With r2SCAN+rVV10, we obtain for rhombohedral GaSbSn₂ (R3m, rhombohedral) a bulk modulus K of 48 GPa.